Calculated properties

Q: What does r²SCAN+rVV10, against HSE06's band edges give for interstitial H in InAlS2 (P21/c)?
A: The defect's donor level, below the conduction-band bottom is 1.24 eV, the interstitial hydrogen's acceptor level above the valence-band top is 0.76 eV and the defect's deepest level, from the nearer band edge is 0.76 eV.

Q: What does DFT-PBE give for the Rb-Ir-Sn compound RbIrSn4 (I4/mcm)?
A: The net moment is 0.00 μB/atom.

Task: estimate the DFT-r2SCAN result for LaPtP (P63/mmc).
Answer: density 9.52 g/cm³, energy above competing phases -88 meV/atom, cohesive energy 5.88 eV/atom and states at Fermi level 0.29 per eV per atom

Task: estimate the DFT-r2SCAN result for SnO(SO4) (C2/c).
Answer: volume 13.2 Å³/atom

Task: estimate the G0W0@r²SCAN, before the exciton result for rhombohedral yttrium oxyfluoride (R-3m).
Answer: calculated band gap by G0W0, before the exciton 7.64 eV

Task: estimate the DFT-r2SCAN result for the La-Pt-Ga compound LaPtGa (Pnma).
Answer: volume 21.6 Å³/atom

Task: estimate the r²SCAN, with faces that a learned potential relaxed and DFT didn't result for Ir5In2GeB2 (P4/mbm).
Answer: formation energy of a 5 nm particle, from slabs that a learned potential relaxed and DFT didn't 0.000 eV per atom

Q: What does DFT-r2SCAN give for potassium iridium phosphide (KIr2P2) (I4/mmm)?
A: The energy of formation is -0.74 eV/atom.

Q: What does DFT-r2SCAN give for nickel tantalum sulfide (NiTa3S6) (P6322)?
A: The energy of formation is -1.15 eV/atom.

Task: estimate the DFT-r2SCAN result for tricadmium silicate (P4/nmm).
Answer: density 6.35 g/cm³, energy above competing phases 1 meV/atom and cohesive energy 4.34 eV/atom

Task: estimate the r²SCAN+rVV10 result for Be4GaAsTe4 (Pmn21).
Answer: volume 22.4 Å³/atom

Q: What does DFT-r2SCAN give for platinum tin antimonide (Pt2SnSb) (P-6m2)?
A: The volume is 20.5 Å³/atom.

Q: What does DFT-r2SCAN give for Ra2YTaO6 (Fm-3m)?
A: The calculated band gap is 4.05 eV.

Q: What does r²SCAN+rVV10 give for cesium thulium sulfide (CsTmS2) (P63/mmc)?
A: The energy of formation is -2.17 eV/atom.

Q: What does DFT-r2SCAN give for potassium copper sulfide (K2Cu9S7) (Imm2)?
A: The energy of formation is -0.49 eV/atom.

Q: What does VASP (PBE) give for Ge in Si(001) at +1% strain under Sb at Δμ = −0.06 eV?
A: The surface energy is 0.342 J/m², the clearing potential is -0.938 eV, the distance to a phase boundary is 0.84 eV and the segregation energy is -0.102 eV.

Task: estimate the r²SCAN+rVV10 result for cesium thallium fluoride (CsTl2F3) (P21/m).
Answer: energy of formation -2.21 eV/atom

Q: What does DD-r²SCANH with spin-orbit coupling give for alpha-NaFeO2-type SrHfN2?
A: The calculated band gap is 1.25 eV.

Task: estimate the DFT-r2SCAN result for rhenium aluminum silicide (ReAlSi) (Pnma).
Answer: volume 13.4 Å³/atom

Q: What does our DFT code (PBE) give for the C-doped Nb Σ3(111) grain boundary?
A: The segregation energy is -0.412 eV per solute, the embrittling potency is -0.892 eV per solute, the segregation energy of the least bound solute is -0.412 eV and the boundary expansion is 0.236 Å.

Task: estimate the r²SCAN+rVV10 result for Rb4ICl3 (Im-3m).
Answer: density 3.61 g/cm³, energy above competing phases 49 meV/atom and cohesive energy 3.18 eV/atom

Q: What does DFT-r2SCAN give for cadmium zinc tin fluoride (CdZnSnF6) (P-421m)?
A: The calculated least direct gap is 3.32 eV.

Q: What does DFT-r2SCAN give for rhodium platinum antimonide (RhPtSb) (Pnma)?
A: The calculated band gap is 0.00 eV.

Q: What does DFT-HSE06 give for IrB3S3 (Cm)?
A: The calculated least direct gap is 3.44 eV.